## YHf5N6 (space group C2/m), (010) facet, film thickness 9.6 Å
HSE06 results
work function: 3.19 eV

## Hf3VS4Se4 (space group Pm), sheet, number of layers: 2
r2SCAN results
work function: 5.99 eV

## Ca2Pt2Cd (space group Immm), (010) facet, film thickness 8.7 Å
BEEF-vdW results
work function: 3.59 eV

## Y4RuPt3 (space group P4/mmm), (110) surface, 12.1 Å film
PBEsol results
work function: 3.46 eV